Relaxed structures from a DFT study of Si2H6 adsorbed on Si-terminated NiSi2(111) precovered with 8.7 Cl per nm²

They can include metastable forms and reference structures, such as a clean host or a free molecule. Learned potentials proposed many of the starting structures, and made any amorphous part.

A slab (Cl10H6Ni36Si74), relaxed in rev-vdW-DF2 with the first 54 atoms held:
126
Lattice="11.5344 0 0 -5.7672 9.9891 0 0 0 30" pbc="T T F"
Si 0 2.22 6
Si 3.845 2.22 6
Si 7.69 2.22 6
Si -1.922 5.55 6
Si 1.922 5.55 6
Si 5.767 5.55 6
Si -3.845 8.879 6
Si 0 8.879 6
Si 3.845 8.879 6
Ni 1.922 1.11 6.785
Ni 5.767 1.11 6.785
Ni 9.612 1.11 6.785
Ni 0 4.44 6.785
Ni 3.845 4.44 6.785
Ni 7.69 4.44 6.785
Ni -1.922 7.769 6.785
Ni 1.922 7.769 6.785
Ni 5.767 7.769 6.785
Si 0 0 7.57
Si 3.845 0 7.57
Si 7.69 0 7.57
Si -1.922 3.33 7.57
Si 1.922 3.33 7.57
Si 5.767 3.33 7.57
Si -3.845 6.659 7.57
Si 0 6.659 7.57
Si 3.845 6.659 7.57
Si 1.922 1.11 9.139
Si 5.767 1.11 9.139
Si 9.612 1.11 9.139
Si 0 4.44 9.139
Si 3.845 4.44 9.139
Si 7.69 4.44 9.139
Si -1.922 7.769 9.139
Si 1.922 7.769 9.139
Si 5.767 7.769 9.139
Ni 0 0 9.924
Ni 3.845 0 9.924
Ni 7.69 0 9.924
Ni -1.922 3.33 9.924
Ni 1.922 3.33 9.924
Ni 5.767 3.33 9.924
Ni -3.845 6.659 9.924
Ni 0 6.659 9.924
Ni 3.845 6.659 9.924
Si 0 2.22 10.709
Si 3.845 2.22 10.709
Si 7.69 2.22 10.709
Si -1.922 5.55 10.709
Si 1.922 5.55 10.709
Si 5.767 5.55 10.709
Si -3.845 8.879 10.709
Si 0 8.879 10.709
Si 3.845 8.879 10.709
Si -1.894 3.307 12.291
Si 1.947 3.312 12.315
Si 5.787 3.308 12.292
Si -3.822 6.643 12.3
Si 0.028 6.654 12.297
Si 3.867 6.651 12.295
Si -5.745 9.962 12.299
Si -1.895 9.963 12.301
Si 1.946 9.975 12.278
Ni 0.015 2.183 13.044
Ni 3.879 2.183 13.044
Ni 7.715 2.206 12.989
Ni -1.895 5.536 13.033
Ni 5.791 5.535 13.033
Ni -3.819 8.851 13.036
Ni 0.041 8.869 13.04
Ni 3.855 8.868 13.035
Ni 1.947 5.56 13.061
Si 1.947 1.077 13.83
Si 0.02 4.412 13.784
Si 3.875 4.412 13.788
Si 7.715 4.413 13.827
Si -1.878 7.763 13.822
Si 5.771 7.763 13.825
Si 5.813 1.087 13.889
Si 9.619 1.085 13.887
Si 1.951 7.772 13.924
Si 7.73 2.21 15.362
Si 0.012 2.125 15.525
Si 3.918 2.127 15.527
Si -1.891 5.487 15.49
Si 1.967 5.462 15.526
Si 5.821 5.488 15.489
Si -3.802 8.813 15.524
Si 0.079 8.858 15.493
Si 3.848 8.856 15.487
Ni 0.034 4.344 16.014
Ni 3.899 4.346 16.019
Ni 1.966 1.035 16.074
Ni 7.732 4.383 16.09
Ni -1.866 7.724 16.058
Ni 5.795 7.724 16.06
Ni 5.886 1.085 16.177
Ni 9.579 1.083 16.174
Ni 1.968 7.632 16.202
Si 1.965 3.247 16.915
Si -0.03 6.519 16.913
Si 3.966 6.517 16.929
Si -1.885 3.299 16.993
Si 5.813 3.303 17
Si -3.805 6.609 16.966
Si -1.851 9.937 16.987
Si 5.778 9.935 16.988
Si 7.733 0.675 17.587
Cl 1.965 8.623 18.264
Cl 1.963 3.307 18.981
Cl -1.561 3.507 19.023
Cl 5.496 3.511 19.032
Cl -0.119 6.431 18.981
Cl 4.046 6.434 18.999
Cl -3.801 6.66 19.036
Cl -1.852 9.915 19.06
Cl 5.787 9.924 19.059
Cl 7.734 1.347 19.557
H 3.873 8.722 21.123
H 0.179 8.932 21.215
H 0.931 6.776 22.029
Si 0.944 8.246 22.298
Si 3.152 9.027 22.394
H 8.947 0.515 22.618
H 3.873 8.361 23.52
H 0.254 8.494 23.599

A slab (Cl10H6Ni36Si74), relaxed in rev-vdW-DF2 with the first 54 atoms held:
126
Lattice="11.5344 0 0 -5.7672 9.9891 0 0 0 30" pbc="T T F"
Si 0 2.22 6
Si 3.845 2.22 6
Si 7.69 2.22 6
Si -1.922 5.55 6
Si 1.922 5.55 6
Si 5.767 5.55 6
Si -3.845 8.879 6
Si 0 8.879 6
Si 3.845 8.879 6
Ni 1.922 1.11 6.785
Ni 5.767 1.11 6.785
Ni 9.612 1.11 6.785
Ni 0 4.44 6.785
Ni 3.845 4.44 6.785
Ni 7.69 4.44 6.785
Ni -1.922 7.769 6.785
Ni 1.922 7.769 6.785
Ni 5.767 7.769 6.785
Si 0 0 7.57
Si 3.845 0 7.57
Si 7.69 0 7.57
Si -1.922 3.33 7.57
Si 1.922 3.33 7.57
Si 5.767 3.33 7.57
Si -3.845 6.659 7.57
Si 0 6.659 7.57
Si 3.845 6.659 7.57
Si 1.922 1.11 9.139
Si 5.767 1.11 9.139
Si 9.612 1.11 9.139
Si 0 4.44 9.139
Si 3.845 4.44 9.139
Si 7.69 4.44 9.139
Si -1.922 7.769 9.139
Si 1.922 7.769 9.139
Si 5.767 7.769 9.139
Ni 0 0 9.924
Ni 3.845 0 9.924
Ni 7.69 0 9.924
Ni -1.922 3.33 9.924
Ni 1.922 3.33 9.924
Ni 5.767 3.33 9.924
Ni -3.845 6.659 9.924
Ni 0 6.659 9.924
Ni 3.845 6.659 9.924
Si 0 2.22 10.709
Si 3.845 2.22 10.709
Si 7.69 2.22 10.709
Si -1.922 5.55 10.709
Si 1.922 5.55 10.709
Si 5.767 5.55 10.709
Si -3.845 8.879 10.709
Si 0 8.879 10.709
Si 3.845 8.879 10.709
Si -1.893 3.307 12.291
Si 1.948 3.311 12.315
Si 5.788 3.307 12.292
Si -3.821 6.642 12.3
Si 0.029 6.653 12.297
Si 3.868 6.651 12.295
Si -5.745 9.961 12.299
Si -1.895 9.963 12.301
Si 1.946 9.975 12.278
Ni 0.016 2.183 13.044
Ni 3.881 2.182 13.044
Ni 7.716 2.206 12.989
Ni -1.894 5.536 13.033
Ni 5.792 5.535 13.033
Ni -3.818 8.85 13.036
Ni 0.042 8.869 13.041
Ni 3.856 8.867 13.035
Ni 1.948 5.559 13.061
Si 1.948 1.077 13.83
Si 0.021 4.412 13.784
Si 3.875 4.411 13.788
Si 7.716 4.412 13.827
Si -1.878 7.763 13.822
Si 5.772 7.762 13.825
Si 5.814 1.086 13.889
Si 9.62 1.084 13.887
Si 1.952 7.771 13.924
Si 7.732 2.209 15.362
Si 0.014 2.124 15.525
Si 3.92 2.126 15.527
Si -1.889 5.486 15.49
Si 1.969 5.461 15.526
Si 5.822 5.486 15.489
Si -3.8 8.812 15.524
Si 0.081 8.857 15.493
Si 3.85 8.855 15.486
Ni 0.036 4.343 16.014
Ni 3.901 4.344 16.018
Ni 1.968 1.034 16.074
Ni 7.734 4.382 16.09
Ni -1.864 7.723 16.058
Ni 5.797 7.723 16.06
Ni 5.888 1.084 16.177
Ni 9.582 1.082 16.174
Ni 1.97 7.631 16.202
Si 1.967 3.246 16.914
Si -0.028 6.518 16.913
Si 3.968 6.516 16.928
Si -1.882 3.297 16.992
Si 5.815 3.302 17
Si -3.803 6.608 16.966
Si -1.849 9.935 16.987
Si 5.781 9.934 16.987
Si 7.736 0.673 17.587
Cl 1.967 8.622 18.264
Cl 1.966 3.303 18.98
Cl -1.558 3.506 19.022
Cl 5.5 3.509 19.032
Cl -0.113 6.428 18.98
Cl 4.047 6.431 18.998
Cl -3.798 6.657 19.035
Cl -1.848 9.912 19.06
Cl 5.791 9.922 19.059
Cl 7.738 1.344 19.558
H 3.867 8.709 21.108
H 0.178 8.934 21.225
H 0.92 6.768 22.026
Si 0.944 8.237 22.3
Si 3.158 9.001 22.389
H 8.967 0.485 22.634
H 3.883 8.313 23.499
H 0.264 8.485 23.607

A slab (Cl10H6Ni36Si74), relaxed in rev-vdW-DF2 with the first 54 atoms held:
126
Lattice="11.5344 0 0 -5.7672 9.9891 0 0 0 30" pbc="T T F"
Si 0 2.22 6
Si 3.845 2.22 6
Si 7.69 2.22 6
Si -1.922 5.55 6
Si 1.922 5.55 6
Si 5.767 5.55 6
Si -3.845 8.879 6
Si 0 8.879 6
Si 3.845 8.879 6
Ni 1.922 1.11 6.785
Ni 5.767 1.11 6.785
Ni 9.612 1.11 6.785
Ni 0 4.44 6.785
Ni 3.845 4.44 6.785
Ni 7.69 4.44 6.785
Ni -1.922 7.769 6.785
Ni 1.922 7.769 6.785
Ni 5.767 7.769 6.785
Si 0 0 7.57
Si 3.845 0 7.57
Si 7.69 0 7.57
Si -1.922 3.33 7.57
Si 1.922 3.33 7.57
Si 5.767 3.33 7.57
Si -3.845 6.659 7.57
Si 0 6.659 7.57
Si 3.845 6.659 7.57
Si 1.922 1.11 9.139
Si 5.767 1.11 9.139
Si 9.612 1.11 9.139
Si 0 4.44 9.139
Si 3.845 4.44 9.139
Si 7.69 4.44 9.139
Si -1.922 7.769 9.139
Si 1.922 7.769 9.139
Si 5.767 7.769 9.139
Ni 0 0 9.924
Ni 3.845 0 9.924
Ni 7.69 0 9.924
Ni -1.922 3.33 9.924
Ni 1.922 3.33 9.924
Ni 5.767 3.33 9.924
Ni -3.845 6.659 9.924
Ni 0 6.659 9.924
Ni 3.845 6.659 9.924
Si 0 2.22 10.709
Si 3.845 2.22 10.709
Si 7.69 2.22 10.709
Si -1.922 5.55 10.709
Si 1.922 5.55 10.709
Si 5.767 5.55 10.709
Si -3.845 8.879 10.709
Si 0 8.879 10.709
Si 3.845 8.879 10.709
Si -1.893 3.307 12.292
Si 1.947 3.312 12.315
Si 5.787 3.307 12.292
Si -3.821 6.643 12.3
Si 0.029 6.654 12.297
Si 3.867 6.652 12.295
Si -5.745 9.962 12.299
Si -1.895 9.963 12.302
Si 1.946 9.975 12.278
Ni 0.016 2.184 13.044
Ni 3.879 2.183 13.045
Ni 7.716 2.206 12.989
Ni -1.894 5.536 13.032
Ni 5.792 5.535 13.033
Ni -3.818 8.851 13.036
Ni 0.041 8.868 13.04
Ni 3.856 8.868 13.036
Ni 1.947 5.56 13.06
Si 1.947 1.076 13.834
Si 0.021 4.413 13.786
Si 3.874 4.412 13.785
Si 7.716 4.413 13.823
Si -1.878 7.764 13.823
Si 5.772 7.764 13.824
Si 5.814 1.086 13.885
Si 9.62 1.085 13.887
Si 1.951 7.772 13.926
Si 7.733 2.209 15.36
Si 0.013 2.125 15.527
Si 3.917 2.126 15.527
Si -1.888 5.489 15.489
Si 1.966 5.463 15.527
Si 5.82 5.489 15.487
Si -3.801 8.813 15.524
Si 0.08 8.856 15.492
Si 3.849 8.856 15.488
Ni 0.035 4.345 16.017
Ni 3.897 4.347 16.015
Ni 1.966 1.033 16.079
Ni 7.734 4.384 16.084
Ni -1.864 7.724 16.059
Ni 5.796 7.725 16.059
Ni 5.887 1.083 16.172
Ni 9.58 1.083 16.176
Ni 1.968 7.632 16.205
Si 1.965 3.247 16.917
Si -0.03 6.52 16.922
Si 3.968 6.518 16.93
Si -1.885 3.3 16.991
Si 5.816 3.301 16.978
Si -3.804 6.609 16.962
Si -1.849 9.936 16.991
Si 5.778 9.934 16.994
Si 7.731 0.675 17.587
Cl 1.967 8.625 18.264
Cl 1.965 3.305 18.984
Cl -1.568 3.51 19.021
Cl 5.479 3.506 19.005
Cl -0.121 6.437 18.992
Cl 4.058 6.438 19
Cl -3.803 6.653 19.031
Cl -1.837 9.918 19.065
Cl 5.773 9.912 19.067
Cl 7.727 1.344 19.56
H 7.81 4.218 21.338
H 4.75 1.976 21.575
H 5.775 5.431 21.861
Si 6.726 4.387 22.351
Si 5.6 2.363 22.74
H 6.584 1.268 22.995
H 7.338 4.867 23.626
H 4.723 2.502 23.94

A slab (Cl10H6Ni36Si74), relaxed in rev-vdW-DF2 with the first 54 atoms held:
126
Lattice="11.5344 0 0 -5.7672 9.9891 0 0 0 30" pbc="T T F"
Si 0 2.22 6
Si 3.845 2.22 6
Si 7.69 2.22 6
Si -1.922 5.55 6
Si 1.922 5.55 6
Si 5.767 5.55 6
Si -3.845 8.879 6
Si 0 8.879 6
Si 3.845 8.879 6
Ni 1.922 1.11 6.785
Ni 5.767 1.11 6.785
Ni 9.612 1.11 6.785
Ni 0 4.44 6.785
Ni 3.845 4.44 6.785
Ni 7.69 4.44 6.785
Ni -1.922 7.769 6.785
Ni 1.922 7.769 6.785
Ni 5.767 7.769 6.785
Si 0 0 7.57
Si 3.845 0 7.57
Si 7.69 0 7.57
Si -1.922 3.33 7.57
Si 1.922 3.33 7.57
Si 5.767 3.33 7.57
Si -3.845 6.659 7.57
Si 0 6.659 7.57
Si 3.845 6.659 7.57
Si 1.922 1.11 9.139
Si 5.767 1.11 9.139
Si 9.612 1.11 9.139
Si 0 4.44 9.139
Si 3.845 4.44 9.139
Si 7.69 4.44 9.139
Si -1.922 7.769 9.139
Si 1.922 7.769 9.139
Si 5.767 7.769 9.139
Ni 0 0 9.924
Ni 3.845 0 9.924
Ni 7.69 0 9.924
Ni -1.922 3.33 9.924
Ni 1.922 3.33 9.924
Ni 5.767 3.33 9.924
Ni -3.845 6.659 9.924
Ni 0 6.659 9.924
Ni 3.845 6.659 9.924
Si 0 2.22 10.709
Si 3.845 2.22 10.709
Si 7.69 2.22 10.709
Si -1.922 5.55 10.709
Si 1.922 5.55 10.709
Si 5.767 5.55 10.709
Si -3.845 8.879 10.709
Si 0 8.879 10.709
Si 3.845 8.879 10.709
Si -1.894 3.317 12.315
Si 1.959 3.319 12.301
Si 5.787 3.308 12.297
Si -3.811 6.645 12.292
Si 3.871 6.647 12.3
Si 0.035 6.653 12.3
Si -5.737 9.983 12.292
Si -1.899 9.976 12.278
Si 1.941 9.974 12.295
Ni 0.05 2.208 13.044
Ni 3.874 2.189 13.04
Ni 1.961 5.541 13.036
Ni 5.793 5.532 13.033
Ni -1.883 5.553 13.044
Ni -3.819 8.863 12.989
Ni 0.015 8.875 13.035
Ni 3.87 8.866 13.032
Ni 7.694 2.193 13.06
Si 9.651 1.099 13.788
Si 0.042 4.434 13.831
Si 3.873 4.404 13.825
Si 7.723 4.435 13.786
Si 1.931 7.769 13.821
Si 5.803 7.76 13.825
Si 1.966 1.081 13.889
Si 5.78 1.084 13.924
Si -1.897 7.775 13.886
Si -3.815 8.848 15.362
Si 0.119 2.203 15.528
Si 3.904 2.161 15.493
Si 7.787 2.225 15.527
Si 2.004 5.544 15.524
Si -1.834 5.583 15.525
Si 5.837 5.552 15.491
Si 0.023 8.887 15.485
Si 3.927 8.865 15.488
Ni 9.722 1.111 16.018
Ni 7.789 4.456 16.017
Ni 0.09 4.439 16.076
Ni 3.914 4.412 16.061
Ni 1.978 7.767 16.055
Ni 5.838 7.76 16.088
Ni 2.005 1.018 16.177
Ni 5.909 1.138 16.202
Ni -1.915 7.809 16.173
Si -1.828 3.334 16.917
Si 5.874 3.424 16.923
Si 2.107 9.955 16.925
Si 2.006 3.292 16.992
Si -3.8 6.642 16.989
Si 3.91 6.65 16.965
Si 0.055 6.678 16.981
Si -5.721 9.963 16.999
Si -2.484 9.611 17.586
Cl 5.05 0.639 18.26
Cl 11.24 0.142 19.03
Cl -1.876 3.315 18.984
Cl 5.905 3.537 18.993
Cl 7.706 6.261 19.019
Cl 3.865 6.626 19.035
Cl 2.219 9.918 18.994
Cl 2.028 3.298 19.066
Cl 0.083 6.68 19.055
Cl -3.068 9.28 19.557
H -0.166 9.713 21.18
H -1.872 6.358 21.491
H 1.344 7.973 21.937
Si 0.115 8.749 22.284
Si -1.705 7.308 22.63
H -2.966 8.095 22.782
H 0.382 9.526 23.532
H -1.487 6.517 23.878

A slab (Cl10H6Ni36Si74), relaxed in rev-vdW-DF2 with the first 54 atoms held:
126
Lattice="11.5344 0 0 -5.7672 9.9891 0 0 0 30" pbc="T T F"
Si 0 2.22 6
Si 3.845 2.22 6
Si 7.69 2.22 6
Si -1.922 5.55 6
Si 1.922 5.55 6
Si 5.767 5.55 6
Si -3.845 8.879 6
Si 0 8.879 6
Si 3.845 8.879 6
Ni 1.922 1.11 6.785
Ni 5.767 1.11 6.785
Ni 9.612 1.11 6.785
Ni 0 4.44 6.785
Ni 3.845 4.44 6.785
Ni 7.69 4.44 6.785
Ni -1.922 7.769 6.785
Ni 1.922 7.769 6.785
Ni 5.767 7.769 6.785
Si 0 0 7.57
Si 3.845 0 7.57
Si 7.69 0 7.57
Si -1.922 3.33 7.57
Si 1.922 3.33 7.57
Si 5.767 3.33 7.57
Si -3.845 6.659 7.57
Si 0 6.659 7.57
Si 3.845 6.659 7.57
Si 1.922 1.11 9.139
Si 5.767 1.11 9.139
Si 9.612 1.11 9.139
Si 0 4.44 9.139
Si 3.845 4.44 9.139
Si 7.69 4.44 9.139
Si -1.922 7.769 9.139
Si 1.922 7.769 9.139
Si 5.767 7.769 9.139
Ni 0 0 9.924
Ni 3.845 0 9.924
Ni 7.69 0 9.924
Ni -1.922 3.33 9.924
Ni 1.922 3.33 9.924
Ni 5.767 3.33 9.924
Ni -3.845 6.659 9.924
Ni 0 6.659 9.924
Ni 3.845 6.659 9.924
Si 0 2.22 10.709
Si 3.845 2.22 10.709
Si 7.69 2.22 10.709
Si -1.922 5.55 10.709
Si 1.922 5.55 10.709
Si 5.767 5.55 10.709
Si -3.845 8.879 10.709
Si 0 8.879 10.709
Si 3.845 8.879 10.709
Si -1.898 3.311 12.315
Si 1.942 3.306 12.292
Si 5.796 3.307 12.292
Si 3.868 6.643 12.3
Si -3.816 6.653 12.297
Si 0.022 6.651 12.295
Si -5.74 9.963 12.301
Si -1.899 9.975 12.277
Si 1.945 9.962 12.3
Ni 0.034 2.182 13.044
Ni 3.871 2.205 12.99
Ni 7.705 2.183 13.044
Ni 1.947 5.534 13.032
Ni 5.796 5.536 13.032
Ni -3.803 8.87 13.04
Ni 0.011 8.867 13.035
Ni 3.871 8.851 13.035
Ni -1.897 5.559 13.06
Si 9.637 1.077 13.834
Si 0.029 4.411 13.787
Si 3.871 4.412 13.825
Si 7.711 4.412 13.785
Si 1.927 7.763 13.821
Si 5.812 7.764 13.821
Si 1.968 1.087 13.889
Si 5.775 1.084 13.887
Si -1.894 7.772 13.924
Si 3.886 2.208 15.362
Si 0.072 2.125 15.529
Si 7.702 2.124 15.526
Si -1.878 5.461 15.526
Si 1.976 5.485 15.487
Si 5.802 5.487 15.489
Si 3.889 8.813 15.522
Si -3.765 8.858 15.492
Si 0.004 8.855 15.486
Ni 0.054 4.344 16.018
Ni 7.726 4.344 16.016
Ni 9.655 1.032 16.08
Ni 3.889 4.382 16.088
Ni 1.952 7.723 16.055
Ni 5.826 7.724 16.056
Ni 2.042 1.085 16.178
Ni 5.735 1.081 16.174
Ni -1.878 7.632 16.202
Si 9.656 3.246 16.918
Si 0.121 6.517 16.923
Si 7.659 6.519 16.921
Si 1.969 3.303 16.999
Si 5.806 3.297 16.989
Si 3.887 6.608 16.953
Si -5.695 9.935 16.992
Si 1.932 9.932 16.993
Si 3.889 0.675 17.59
Cl -1.88 8.623 18.262
Cl -1.876 3.307 18.984
Cl 1.654 3.515 19.031
Cl 6.135 3.503 19.017
Cl 0.207 6.438 18.992
Cl 7.563 6.437 18.99
Cl 3.897 6.676 19.022
Cl -5.688 9.91 19.066
Cl 1.924 9.9 19.067
Cl 3.891 1.341 19.56
H 3.94 4.133 21.199
H 2.033 7.43 21.493
H 0.791 5.466 22.184
H 5.148 5.899 22.342
Si 3.941 5.019 22.399
Si 1.985 6.314 22.484
H 4.033 4.165 23.621
H 1.819 6.9 23.848
